r2SCAN meta-GGA gives tetragonal cesium copper carbide CsCuC2 (P4/mmm) a mean electron mass of 0.44 m_e.